Computed values

| Formula | Space group | Case | Theory | E_strain [meV per atom] | Direction-averaged in-plane stress σip (positive for tension) [GPa] |
|---|---|---|---|---|---|
| Hf4SSe7 | P3m1 | +2% biaxial strain in the (0001) plane | DFT (LDA) | 7.647 | 2.806 |